Relaxed structures from a DFT study of interstitial H in amorphous In-Al-Zn oxide (In:Al:Zn = 3:1:2)

They can include metastable forms and reference structures, such as a clean host or a free molecule. Learned potentials proposed many of the starting structures, and made any amorphous part.

A periodic cell (Al11HIn33O88Zn22, charge -1), relaxed in HSE06:
155
Lattice="12.4823 0 0 0 12.4823 0 0 0 12.4823" pbc="T T T"
O 4.763 4.561 0.049
O 0.104 3.142 0.132
O 1.319 9.226 0.057
O 2.115 5.48 0.216
Al 7.173 8.671 0.221
In 4.122 9.8 0.39
In 0.662 11.138 0.426
O 10.966 11.57 0.395
In 12.415 5.168 0.488
O 6.777 6.996 0.512
Zn 6.262 3.469 0.618
In 8.627 5.997 0.737
O 2.959 2.414 0.778
O 6.173 9.948 0.868
Al 1.223 2.044 0.959
Zn 10.329 9.795 0.987
O 3.286 11.568 1.04
Zn 9.293 3.146 1.052
O 8.688 8.743 1.091
O 12.443 7.126 1.221
In 2.071 7.541 1.167
Al 9.765 0.244 1.258
O 7.965 0.755 1.305
O 10.461 4.77 1.274
In 4.501 0.856 1.483
In 3.358 4.405 1.573
Zn 7.224 11.285 1.818
O 5.521 2.697 2.224
O 10.672 1.319 2.331
O 9.173 11.262 2.271
O 3.185 9.098 2.368
O 0.397 4.785 2.606
O 3.089 6.308 2.604
O 0.609 11.118 2.569
O 0.826 1.972 2.657
O 8.307 3.501 2.731
O 8.897 6.676 2.723
Al 8.973 8.452 2.813
O 10.738 8.733 2.822
In 11.284 6.56 2.893
O 5.988 12.378 2.896
In 11.426 3.332 2.971
In 7.333 1.672 3.114
In 2.663 11.028 3.085
O 3.409 0.543 3.244
In 12.085 0.391 3.591
O 3.128 3.723 3.639
Zn 3.84 7.875 3.689
Zn 12.067 9.78 3.781
Zn 5.096 3.605 3.9
O 8.125 9.377 4.009
Zn 2.298 1.877 4.106
O 10.523 4.984 4.143
In 1.786 5.365 4.089
In 8.292 5.066 4.162
In 9.007 11.278 4.428
O 5.976 5.168 4.492
O 0.119 6.918 4.488
O 8.505 0.785 4.611
O 11.09 11.279 4.639
In 4.885 0.261 4.72
O 11.37 2.228 4.709
O 6.1 2.117 4.851
O 1.104 0.473 5.028
O 5.238 8.192 5.047
O 3.412 10.894 5.091
O 2.74 7.061 5.208
O 0.945 9.55 5.165
Zn 7.256 8.284 5.341
O 8.277 6.65 5.537
Al 1.173 7.869 5.543
Zn 9.652 2.007 5.592
Zn 11.589 5.364 5.696
O 3.592 1.603 5.822
O 8.413 3.667 5.82
O 0.86 4.488 5.77
In 4.922 6.273 5.895
Zn 1.569 11.316 5.979
Al 7.034 2.674 6.231
O 5.762 11.605 6.172
In 0.233 2.324 6.285
In 4.711 9.825 6.437
Zn 11.16 10.742 6.554
O 9.081 11.156 6.601
Zn 4.027 3.232 6.72
O 10.752 8.874 6.87
O 7 9.272 7.034
O 3.615 5.092 7.102
O 0.695 7.27 7.128
O 10.667 1.869 7.302
In 8.403 5.728 7.349
O 7.676 1.514 7.438
H 2.061 2.214 7.442
O 5.861 3.318 7.351
Zn 1.691 5.536 7.361
O 10.745 5.896 7.388
In 7.322 11.927 7.429
Zn 3.624 0.611 7.486
Zn 8.964 9.304 7.515
O 6.178 6.175 7.572
Al 11.506 7.537 7.627
O 0.178 11.46 7.551
O 4.457 8.609 8.078
O 3.084 11.364 8.127
O 2.711 2.433 8.161
Zn 11.885 0.619 8.343
O 5.255 0.85 8.561
O 8.487 7.516 8.581
O 0.675 4.469 8.668
In 6.427 8.022 8.652
Al 6.212 2.313 8.826
In 9.318 2.318 8.778
O 8.379 4.27 8.752
Zn 1.362 10.569 8.893
In 4.801 5.272 8.967
O 6.645 11.126 9.249
Al 1.466 3.052 9.27
O 11.345 7.492 9.389
O 9.337 10.128 9.423
In 11.427 5.309 9.458
O 1.603 8.807 9.583
O 0.489 1.692 9.728
O 2.97 6.146 9.742
In 4.577 11.708 9.714
O 10.512 0.632 9.811
O 5.225 3.456 9.835
O 7.591 2.001 9.966
In 3.551 8.214 10.003
O 10.521 3.604 10.21
O 5.461 6.92 10.158
Al 7.848 10.526 10.326
In 9.472 8.054 10.357
Zn 8.626 4.531 10.621
O 0.343 11.227 10.581
Zn 1.562 0.313 10.689
O 3.391 0.644 10.706
O 2.321 3.635 10.656
In 10.645 11.241 10.747
O 4.302 10.033 10.809
Al 2.012 5.341 10.931
O 0.321 6 10.995
In 0.198 8.291 10.985
O 7.521 8.927 10.985
In 11.475 1.99 11.259
In 4.027 2.559 11.279
O 9.448 6.218 11.305
O 8.434 11.614 11.528
O 10.854 9.172 11.573
In 7.689 1.054 11.737
Zn 5.18 6.425 12.072
O 5.659 1.548 12.266
O 3.734 7.793 12.281
O 9.764 1.624 12.382
O 7.921 4.11 12.399
O 0.77 0.667 12.477

A periodic cell (Al11HIn33O88Zn22, charge -1), relaxed in r2SCAN:
155
Lattice="12.4823 0 0 0 12.4823 0 0 0 12.4823" pbc="T T T"
O 4.737 4.546 0.116
O 1.279 9.313 0.105
O 0.058 3.125 0.231
O 2.119 5.452 0.211
Al 7.148 8.694 0.195
In 4.138 9.853 0.35
O 11.023 11.615 0.358
In 12.421 5.169 0.539
O 6.75 7.016 0.498
In 0.818 11.253 0.543
Zn 6.222 3.426 0.663
O 2.922 2.391 0.824
In 8.614 6.021 0.752
O 6.191 10.017 0.821
Al 1.191 1.994 0.979
Zn 10.323 9.85 0.984
O 3.137 11.567 1.012
Zn 9.29 3.186 1.066
O 8.674 8.755 1.059
O 12.474 7.156 1.22
In 2.1 7.589 1.204
Al 9.815 0.27 1.288
O 7.979 0.727 1.33
O 10.445 4.808 1.289
In 4.461 0.797 1.554
In 3.319 4.413 1.644
Zn 7.269 11.29 1.829
O 5.495 2.646 2.274
O 3.427 9.082 2.263
O 9.251 11.259 2.277
O 10.732 1.325 2.382
O 0.612 11.316 2.611
O 0.876 1.92 2.712
O 8.314 3.491 2.748
O 0.404 4.807 2.675
O 3.034 6.328 2.663
O 8.861 6.684 2.742
Al 8.958 8.455 2.786
O 10.726 8.721 2.78
O 6 12.355 2.916
In 11.421 3.33 3.017
In 11.34 6.596 2.97
In 7.375 1.64 3.158
In 2.623 10.806 3.193
O 3.354 0.404 3.309
Zn 12.15 9.76 3.573
O 3.122 3.748 3.713
Zn 3.765 7.908 3.748
In 12.126 0.419 3.754
Zn 5.105 3.563 3.95
O 8.137 9.392 3.995
Zn 2.361 1.872 4.107
O 1.385 9.181 4.147
O 10.532 4.976 4.176
In 8.298 5.067 4.173
In 1.762 5.439 4.211
O 5.986 5.121 4.545
In 9.111 11.251 4.466
O 8.677 0.797 4.592
O 0.085 6.916 4.676
O 11.229 11.163 4.652
In 4.913 0.227 4.764
O 11.447 2.24 4.802
O 6.176 2.094 4.892
O 5.286 8.171 5.015
O 3.549 10.867 5.14
O 2.776 7.082 5.332
Zn 7.3 8.263 5.317
O 1.104 0.609 5.377
O 8.314 6.66 5.537
Al 1.218 8.139 5.635
Zn 9.711 2.03 5.697
O 3.637 1.629 5.761
O 0.838 4.402 5.845
Zn 11.591 5.404 5.75
O 8.44 3.713 5.888
In 4.878 6.27 5.893
Zn 1.924 11.428 6.127
O 5.923 11.58 6.125
Al 7.056 2.7 6.288
In 0.345 2.41 6.39
In 4.899 9.783 6.413
Zn 11.487 10.573 6.521
O 9.144 11.131 6.598
Zn 3.929 3.239 6.678
O 0.973 9.806 6.672
O 10.758 8.835 6.88
O 7.02 9.225 7.033
O 3.574 5.045 7.133
O 0.705 7.218 7.159
In 8.404 5.718 7.347
H 12.078 11.938 7.334
O 7.877 1.512 7.356
O 10.891 2.064 7.392
O 5.831 3.282 7.398
O 10.704 5.889 7.429
In 7.431 11.945 7.422
Zn 1.685 5.577 7.497
Zn 8.991 9.314 7.487
Zn 3.296 0.876 7.583
O 6.144 6.181 7.576
O 2.079 2.414 7.74
Al 11.528 7.509 7.657
O 4.48 8.719 8.149
O 2.827 11.533 8.069
Zn 11.655 0.481 8.476
O 5.082 0.908 8.473
O 8.483 7.502 8.582
Zn 1.308 10.231 8.614
O 0.527 4.451 8.656
In 6.433 8.012 8.703
In 9.291 2.363 8.811
O 8.317 4.284 8.799
Al 6.05 2.319 8.906
In 4.777 5.253 8.965
Al 1.34 3.016 9.202
O 6.61 11.22 9.226
O 11.333 7.51 9.424
O 9.273 10.137 9.411
In 11.326 5.321 9.523
In 4.482 11.709 9.582
O 0.332 1.675 9.681
O 2.906 6.096 9.694
O 1.591 8.72 9.72
O 10.3 0.673 9.854
O 7.474 1.949 9.94
O 5.087 3.439 9.897
In 3.551 8.177 10.041
O 0.158 11.282 9.985
O 5.425 6.878 10.187
O 10.437 3.604 10.292
Al 7.781 10.553 10.312
In 9.444 8.075 10.352
Zn 1.449 0.176 10.457
O 3.25 0.651 10.57
O 2.234 3.578 10.587
Zn 8.549 4.546 10.66
In 10.602 11.226 10.739
O 4.278 10.073 10.765
Al 1.973 5.295 10.923
O 7.437 8.931 10.933
O 0.282 5.959 11.025
In 0.152 8.241 11.097
In 11.448 1.994 11.296
In 3.908 2.499 11.342
O 9.432 6.22 11.298
O 10.812 9.184 11.597
O 8.401 11.587 11.553
In 7.657 1.042 11.753
Zn 5.148 6.394 12.111
O 0.757 0.696 12.332
O 5.588 1.495 12.289
O 3.713 7.796 12.251
O 9.744 1.648 12.431
O 7.869 4.109 12.428

A periodic cell (Al11HIn33O88Zn22, charge -1), relaxed in HSE06:
155
Lattice="12.4823 0 0 0 12.4823 0 0 0 12.4823" pbc="T T T"
O 1.219 9.307 0.119
O 0.075 3.116 0.21
O 4.739 4.582 0.153
O 2.105 5.45 0.201
Al 7.165 8.702 0.196
In 4.161 9.856 0.36
O 11.018 11.614 0.353
In 12.425 5.157 0.545
O 6.759 7.033 0.503
In 0.824 11.248 0.571
Zn 6.206 3.435 0.656
O 2.93 2.392 0.811
In 8.611 6.027 0.752
O 6.202 10.015 0.824
Al 1.2 1.986 0.97
Zn 10.322 9.851 0.973
O 3.164 11.558 1.026
Zn 9.275 3.195 1.075
O 8.684 8.758 1.063
In 2.089 7.598 1.198
Al 9.817 0.276 1.288
O 7.983 0.737 1.325
O 10.453 4.803 1.285
O 0.004 7.123 1.252
In 4.476 0.802 1.561
In 3.294 4.423 1.628
Zn 7.274 11.295 1.833
O 5.52 2.621 2.273
O 3.419 9.081 2.26
O 9.251 11.267 2.276
O 10.745 1.324 2.381
O 0.639 11.308 2.626
O 0.886 1.9 2.699
O 0.402 4.772 2.674
O 3 6.329 2.651
O 8.869 6.676 2.737
O 8.315 3.481 2.769
Al 8.976 8.446 2.782
O 10.738 8.709 2.776
O 6.008 12.356 2.925
In 11.424 3.317 3.024
In 11.338 6.579 2.967
In 7.382 1.63 3.164
In 2.647 10.803 3.19
O 3.379 0.398 3.311
Zn 12.165 9.749 3.575
In 12.139 0.414 3.748
O 3.126 3.752 3.683
Zn 3.734 7.896 3.752
Zn 5.115 3.552 3.929
O 8.157 9.379 3.992
Zn 2.375 1.866 4.092
In 8.309 5.049 4.181
O 10.535 4.968 4.166
In 1.752 5.423 4.194
O 1.401 9.161 4.151
In 9.123 11.243 4.457
O 8.68 0.779 4.583
O 5.971 5.107 4.56
O 11.233 11.161 4.637
O 0.083 6.898 4.664
In 4.92 0.229 4.77
O 11.454 2.224 4.796
O 6.183 2.08 4.897
O 5.26 8.149 5.027
O 3.559 10.853 5.128
O 2.762 7.037 5.336
Zn 7.288 8.245 5.293
O 1.11 0.606 5.366
O 8.286 6.627 5.543
Al 1.215 8.118 5.627
Zn 9.714 2.018 5.695
Zn 11.591 5.4 5.745
O 3.644 1.631 5.768
O 0.834 4.38 5.833
O 8.444 3.692 5.88
In 4.878 6.248 5.9
Zn 1.939 11.415 6.123
O 5.881 11.593 6.167
Al 7.067 2.682 6.29
In 0.343 2.387 6.381
In 4.905 9.773 6.408
Zn 11.507 10.557 6.503
O 9.106 11.122 6.578
Zn 3.964 3.231 6.697
O 0.973 9.797 6.665
O 10.75 8.834 6.886
O 7.008 9.2 7.013
O 0.691 7.21 7.147
O 3.583 5.035 7.154
H 12.069 11.952 7.31
O 7.896 1.498 7.356
O 10.904 2.065 7.396
O 5.853 3.266 7.404
Zn 1.677 5.559 7.449
In 8.394 5.727 7.36
O 10.701 5.888 7.428
In 7.423 11.949 7.415
Zn 8.981 9.325 7.487
Zn 3.298 0.887 7.597
O 6.12 6.176 7.593
O 2.046 2.4 7.742
Al 11.518 7.506 7.651
O 2.828 11.541 8.066
O 4.485 8.756 8.164
Zn 11.667 0.477 8.503
O 5.073 0.929 8.513
O 8.464 7.508 8.588
Zn 1.302 10.244 8.605
O 0.553 4.48 8.678
In 6.418 8.009 8.686
In 9.296 2.371 8.802
O 8.336 4.289 8.792
Al 6.053 2.334 8.926
In 4.752 5.276 8.996
Al 1.338 3.026 9.205
O 6.611 11.225 9.215
O 11.324 7.501 9.418
O 9.272 10.147 9.411
In 11.344 5.328 9.511
In 4.477 11.707 9.578
O 0.324 1.706 9.711
O 2.913 6.126 9.728
O 1.593 8.752 9.74
O 10.295 0.694 9.866
O 7.483 1.972 9.949
O 5.085 3.46 9.906
O 0.125 11.324 9.935
In 3.55 8.203 10.051
O 5.418 6.907 10.188
O 10.443 3.629 10.279
In 9.437 8.083 10.345
Al 7.78 10.561 10.303
Zn 1.428 0.198 10.47
O 3.242 0.642 10.564
O 2.256 3.589 10.572
Zn 8.562 4.56 10.662
In 10.594 11.24 10.738
O 4.272 10.092 10.778
Al 1.96 5.3 10.916
O 7.453 8.946 10.941
O 0.271 5.972 11.036
In 0.142 8.247 11.077
In 11.427 2.023 11.293
In 3.902 2.477 11.325
O 9.404 6.247 11.308
O 8.392 11.605 11.535
O 10.812 9.192 11.569
In 7.661 1.05 11.752
Zn 5.145 6.425 12.124
O 5.586 1.501 12.284
O 3.697 7.823 12.257
O 0.773 0.669 12.35
O 9.746 1.657 12.437
O 7.868 4.123 12.438

A periodic cell (Al11HIn33O88Zn22, charge -1), relaxed in r2SCAN:
155
Lattice="12.4823 0 0 0 12.4823 0 0 0 12.4823" pbc="T T T"
O 1.339 9.282 0.047
O 4.781 4.569 0.052
O 2.144 5.476 0.149
O 0.103 3.098 0.197
Al 7.123 8.665 0.281
In 4.101 9.839 0.263
In 0.533 11.142 0.437
In 12.422 5.162 0.47
O 6.752 6.968 0.541
O 10.897 11.608 0.482
Zn 6.301 3.505 0.704
O 2.958 2.445 0.787
In 8.623 5.974 0.763
O 6.125 9.966 0.888
Al 1.245 2.001 0.978
O 3.342 11.627 0.956
Zn 9.335 3.158 1.055
In 2.068 7.551 1.109
Zn 10.258 9.819 1.084
O 12.458 7.125 1.238
O 8.598 8.792 1.207
O 7.983 0.793 1.323
O 10.479 4.777 1.299
Al 9.766 0.291 1.359
In 4.553 0.888 1.477
In 3.361 4.438 1.597
Zn 7.226 11.279 1.828
O 5.501 2.75 2.27
O 3.199 9.1 2.296
O 9.154 11.301 2.349
O 10.705 1.367 2.407
O 0.459 4.766 2.606
O 3.097 6.346 2.591
O 0.623 11.171 2.62
O 0.881 1.905 2.692
O 8.294 3.571 2.701
O 8.923 6.682 2.744
In 11.313 6.583 2.912
Al 8.966 8.455 2.901
O 10.745 8.759 2.887
O 6.021 12.418 2.878
In 11.447 3.356 2.998
In 2.723 11.04 2.978
In 7.383 1.705 3.136
O 3.411 0.562 3.21
In 12.133 0.447 3.73
O 3.15 3.766 3.671
Zn 3.868 7.927 3.657
Zn 12.102 9.809 3.827
Zn 5.122 3.623 3.968
Zn 2.366 1.922 4.087
In 1.809 5.391 4.119
O 8.153 9.4 4.1
O 10.561 5.009 4.174
In 8.298 5.11 4.178
O 5.983 5.207 4.527
O 0.165 6.907 4.532
In 9.016 11.31 4.505
O 8.661 0.865 4.589
In 4.924 0.257 4.701
O 11.143 11.315 4.697
O 11.481 2.311 4.8
O 6.196 2.136 4.86
O 5.237 8.267 5.033
O 3.435 10.939 4.981
O 2.775 7.084 5.217
O 1.124 0.658 5.298
O 0.956 9.576 5.253
Zn 7.232 8.333 5.405
O 8.302 6.716 5.541
Al 1.205 7.881 5.601
O 3.678 1.677 5.684
Zn 9.768 2.025 5.682
Zn 11.617 5.371 5.741
O 0.887 4.442 5.815
O 8.489 3.735 5.856
In 4.883 6.354 5.9
Zn 1.71 11.341 6.042
O 5.966 11.515 5.962
Al 7.122 2.693 6.244
In 0.42 2.434 6.372
In 4.668 9.924 6.463
Zn 11.231 10.729 6.592
Zn 4 3.239 6.672
O 9.15 11.18 6.662
O 10.78 8.886 6.919
O 3.594 5.056 7.088
O 7.021 9.301 7.109
O 0.709 7.227 7.166
O 7.948 1.5 7.301
O 5.898 3.294 7.339
In 8.41 5.718 7.331
Zn 3.411 0.771 7.42
O 11.005 1.926 7.375
O 10.754 5.915 7.417
In 7.328 11.956 7.42
O 6.184 6.164 7.55
Zn 8.977 9.31 7.547
Zn 1.711 5.547 7.56
O 0.244 11.482 7.596
O 2.164 2.297 7.722
Al 11.529 7.55 7.692
O 3.244 11.332 7.745
O 4.421 8.506 7.981
O 5.239 0.874 8.319
Zn 11.838 0.46 8.478
O 0.529 4.283 8.55
O 8.474 7.474 8.601
O 8.435 4.246 8.745
In 6.41 8.01 8.66
Al 6.12 2.326 8.841
In 9.372 2.292 8.773
In 4.772 5.287 8.916
Zn 1.392 10.682 8.986
Al 1.441 2.924 9.187
O 6.579 11.189 9.223
In 11.373 5.265 9.467
O 11.335 7.534 9.45
O 1.575 8.832 9.48
O 9.199 10.09 9.455
O 2.839 6.129 9.589
In 4.514 11.769 9.58
O 10.413 0.626 9.821
O 0.504 1.556 9.774
O 5.221 3.506 9.822
O 7.538 1.919 9.88
In 3.502 8.215 9.927
O 5.388 6.9 10.143
O 10.497 3.535 10.248
H 2.314 11.319 10.22
Al 7.693 10.496 10.341
In 9.406 8.017 10.398
O 3.535 0.901 10.506
O 2.331 3.62 10.51
Zn 8.604 4.497 10.615
Zn 1.741 0.281 10.708
O 4.409 10.027 10.678
O 12.434 10.916 10.66
In 10.394 11.231 10.844
Al 1.963 5.308 10.864
In 0.085 8.669 10.899
O 0.261 5.809 10.953
O 7.418 8.893 11.023
In 11.505 1.952 11.282
O 9.42 6.16 11.313
In 4.063 2.708 11.352
O 8.305 11.595 11.546
In 7.696 1.108 11.74
O 10.652 9.102 11.732
Zn 5.166 6.439 12.055
O 3.712 7.809 12.194
O 5.701 1.633 12.299
O 0.836 0.634 12.42
O 9.788 1.616 12.413
O 7.933 4.068 12.39

A periodic cell (Al11HIn33O88Zn22, charge -1), relaxed in HSE06:
155
Lattice="12.4823 0 0 0 12.4823 0 0 0 12.4823" pbc="T T T"
O 4.766 4.584 0.066
O 2.131 5.493 0.131
O 1.264 9.284 0.052
O 0.107 3.082 0.193
Al 7.14 8.662 0.277
In 4.145 9.846 0.267
In 0.493 11.146 0.441
In 12.422 5.147 0.473
O 6.749 6.977 0.537
O 10.878 11.612 0.479
Zn 6.284 3.516 0.696
O 2.962 2.462 0.789
In 8.617 5.988 0.77
O 6.149 9.956 0.893
Al 1.253 1.997 0.98
O 3.433 11.626 0.979
Zn 9.321 3.167 1.071
In 2.05 7.573 1.094
Zn 10.241 9.817 1.07
O 8.609 8.764 1.208
O 7.985 0.796 1.324
O 10.486 4.776 1.307
O 12.467 7.091 1.263
Al 9.762 0.299 1.361
In 4.582 0.901 1.486
In 3.323 4.46 1.575
Zn 7.223 11.279 1.844
O 5.548 2.723 2.275
O 3.189 9.106 2.289
O 9.153 11.299 2.345
O 10.713 1.363 2.409
O 0.463 4.733 2.603
O 3.061 6.356 2.572
O 0.648 11.174 2.612
O 0.889 1.897 2.689
O 8.32 3.546 2.744
O 8.922 6.666 2.751
In 11.311 6.565 2.91
Al 8.979 8.438 2.9
O 10.751 8.743 2.882
O 6.034 12.417 2.899
In 11.449 3.35 3.006
In 2.747 11.052 2.953
O 3.437 0.565 3.211
In 7.398 1.691 3.151
O 3.163 3.783 3.64
In 12.15 0.447 3.716
Zn 3.843 7.924 3.656
Zn 12.12 9.806 3.804
Zn 5.137 3.613 3.944
Zn 2.385 1.929 4.068
In 1.802 5.381 4.101
O 8.172 9.387 4.096
O 10.568 5.004 4.174
In 8.312 5.086 4.197
O 5.98 5.194 4.532
O 0.16 6.887 4.527
In 9.051 11.295 4.487
O 8.659 0.834 4.599
In 4.929 0.263 4.707
O 11.164 11.312 4.677
O 11.487 2.298 4.793
O 6.201 2.119 4.869
O 3.429 10.929 4.963
O 5.216 8.249 5.051
O 2.763 7.055 5.211
O 1.127 0.663 5.28
O 0.95 9.551 5.252
Zn 7.223 8.329 5.394
O 8.273 6.682 5.558
Al 1.197 7.859 5.593
O 3.682 1.686 5.687
Zn 9.774 2.017 5.671
Zn 11.623 5.376 5.742
O 0.887 4.418 5.795
O 8.496 3.693 5.856
In 4.892 6.328 5.894
Zn 1.698 11.34 6.005
O 5.914 11.528 6.014
Al 7.135 2.652 6.253
In 0.413 2.417 6.363
In 4.637 9.927 6.457
Zn 11.249 10.707 6.575
O 9.161 11.155 6.631
Zn 4.047 3.229 6.691
O 10.794 8.872 6.934
O 3.607 5.046 7.098
O 7.043 9.296 7.104
O 0.71 7.21 7.159
O 7.94 1.457 7.322
O 5.929 3.282 7.345
Zn 3.398 0.775 7.418
O 11.006 1.931 7.378
In 8.391 5.725 7.354
O 10.76 5.914 7.429
In 7.356 11.905 7.398
Zn 1.707 5.513 7.508
O 6.158 6.171 7.563
Zn 8.993 9.296 7.553
O 0.233 11.499 7.584
O 2.119 2.269 7.722
Al 11.541 7.54 7.706
O 3.226 11.336 7.739
O 4.429 8.556 8.003
O 5.183 0.913 8.364
Zn 11.839 0.47 8.499
O 0.539 4.283 8.539
O 8.46 7.473 8.616
In 6.4 8.017 8.643
O 8.452 4.256 8.744
In 9.358 2.295 8.766
Al 6.113 2.336 8.858
In 4.747 5.314 8.94
Zn 1.447 10.699 8.918
Al 1.431 2.922 9.186
O 6.581 11.211 9.212
In 11.386 5.248 9.445
O 9.195 10.106 9.449
O 11.348 7.532 9.463
O 1.583 8.859 9.472
O 2.843 6.15 9.619
In 4.513 11.784 9.588
O 10.401 0.648 9.828
O 0.492 1.572 9.804
O 5.208 3.53 9.819
O 7.534 1.954 9.898
In 3.499 8.237 9.935
O 5.378 6.931 10.14
O 10.488 3.543 10.233
H 2.305 11.334 10.205
Al 7.69 10.506 10.328
In 9.408 8.022 10.397
O 2.345 3.62 10.489
O 3.547 0.881 10.57
Zn 8.612 4.509 10.626
Zn 1.738 0.295 10.729
O 4.4 10.05 10.683
O 12.407 10.958 10.657
In 10.373 11.255 10.839
Al 1.947 5.299 10.853
In 0.071 8.76 10.854
O 0.236 5.728 10.951
O 7.431 8.911 11.026
In 11.483 1.982 11.28
In 4.063 2.708 11.348
O 9.385 6.186 11.33
O 8.294 11.616 11.525
In 7.697 1.117 11.743
O 10.639 9.129 11.705
Zn 5.154 6.46 12.058
O 3.698 7.843 12.198
O 5.711 1.654 12.3
O 9.784 1.627 12.418
O 7.932 4.091 12.415
O 0.867 0.612 12.454

A periodic cell (Al11HIn33O88Zn22, charge -1), relaxed in r2SCAN:
155
Lattice="12.4823 0 0 0 12.4823 0 0 0 12.4823" pbc="T T T"
O 1.368 9.242 0.009
O 4.82 4.605 0.117
O 2.172 5.552 0.218
O 0.107 3.121 0.25
Al 7.156 8.702 0.254
In 4.077 9.919 0.39
In 0.659 11.141 0.427
O 10.951 11.629 0.371
In 12.453 5.168 0.482
O 6.757 7.023 0.55
In 8.637 6.056 0.748
O 2.991 2.46 0.831
Zn 6.351 3.548 0.78
O 6.156 10.007 0.855
Al 1.274 2.029 1.02
Zn 10.34 9.846 1.026
Zn 9.384 3.221 1.062
O 8.694 8.755 1.099
O 3.21 11.669 1.05
O 12.466 7.14 1.2
In 2.087 7.609 1.189
Al 9.8 0.281 1.302
O 7.996 0.753 1.321
O 10.484 4.875 1.272
In 4.593 0.842 1.534
In 3.382 4.47 1.636
Zn 7.258 11.291 1.837
O 5.554 2.703 2.289
O 9.216 11.265 2.29
O 10.757 1.312 2.378
O 3.131 9.19 2.398
O 0.512 11.04 2.526
O 0.461 4.75 2.599
O 3.093 6.37 2.635
O 0.909 1.903 2.732
O 8.304 3.505 2.682
O 8.905 6.68 2.757
Al 8.998 8.458 2.818
O 10.761 8.709 2.832
In 11.286 6.526 2.866
In 11.537 3.25 3.034
O 6.065 12.372 2.952
In 7.375 1.661 3.165
In 2.556 11.144 3.207
O 3.526 0.581 3.278
In 12.109 0.305 3.691
O 3.16 3.756 3.671
Zn 3.818 7.952 3.686
Zn 12.068 9.741 3.83
Zn 5.091 3.522 4.008
O 8.112 9.376 3.987
Zn 2.347 1.85 4.132
O 10.577 4.9 4.126
In 1.8 5.361 4.117
In 8.333 5.018 4.155
O 6.05 5.082 4.515
O 0.128 6.883 4.5
In 8.944 11.279 4.485
O 8.674 0.839 4.579
O 11.054 11.216 4.679
In 4.896 0.245 4.842
O 11.529 2.134 4.809
O 1.381 12.467 4.784
O 6.16 2.087 4.946
O 5.298 8.06 4.938
O 3.593 10.796 5.097
Zn 7.318 8.131 5.224
O 0.996 9.488 5.179
O 2.773 7.02 5.259
O 8.411 6.611 5.513
Al 1.196 7.816 5.573
Zn 9.751 2.002 5.7
Zn 11.554 5.393 5.698
O 3.52 1.637 5.79
O 8.487 3.702 5.846
O 0.834 4.507 5.811
In 4.907 6.171 5.848
O 6.064 11.553 6.022
Zn 1.745 11.069 6.108
Al 7.134 2.682 6.292
In 5.01 9.753 6.258
In 0.346 2.501 6.426
Zn 11.092 10.753 6.596
O 9.062 11.156 6.663
O 10.746 8.854 6.856
O 7.019 9.097 6.878
Zn 4.064 3.055 6.958
O 3.639 5 7.128
Zn 2.326 0.886 7.194
O 0.715 7.241 7.163
O 8.034 1.538 7.332
O 10.877 2.097 7.385
Zn 1.752 5.543 7.423
In 8.4 5.777 7.365
O 10.766 5.904 7.399
O 5.959 3.254 7.456
Zn 8.936 9.295 7.475
In 7.334 12.068 7.532
O 6.137 6.259 7.569
Al 11.522 7.549 7.646
O 0.055 11.455 7.607
O 2.743 11.6 7.993
O 4.502 9.064 8.197
Zn 11.902 0.642 8.367
O 2.947 2.336 8.42
O 5.619 0.708 8.587
O 0.688 4.346 8.579
O 8.466 7.563 8.594
In 6.416 8.157 8.684
In 9.399 2.391 8.819
O 8.47 4.35 8.789
Zn 1.225 10.557 8.917
Al 6.194 2.33 8.979
In 4.812 5.318 8.967
O 6.632 10.791 9.1
Al 1.595 3.02 9.267
In 4.531 11.532 9.256
In 11.461 5.274 9.422
O 11.35 7.49 9.406
O 9.353 10.121 9.432
H 3.359 1.325 9.542
O 1.551 8.802 9.55
O 0.547 1.693 9.746
O 2.94 6.192 9.69
O 10.522 0.679 9.813
O 5.244 3.519 9.918
O 7.651 2.1 9.995
In 3.521 8.306 10.034
O 5.41 7.01 10.155
O 10.568 3.623 10.295
Al 7.832 10.503 10.306
O 3.433 0.802 10.409
In 9.482 8.073 10.369
O 0.338 11.254 10.616
Zn 1.597 0.286 10.69
O 2.311 3.681 10.72
Zn 8.647 4.561 10.659
In 10.617 11.268 10.744
O 4.075 10.242 10.78
Al 2.042 5.392 10.941
O 0.337 5.971 10.968
In 0.179 8.27 11.016
O 7.518 8.927 11.021
In 11.539 1.984 11.298
O 9.456 6.247 11.321
In 4.072 2.74 11.44
O 8.379 11.679 11.434
O 10.856 9.199 11.616
In 7.702 1.125 11.772
Zn 5.181 6.483 12.081
O 5.655 1.582 12.29
O 3.775 7.881 12.279
O 9.804 1.673 12.428
O 7.948 4.138 12.422
O 0.852 0.685 12.467
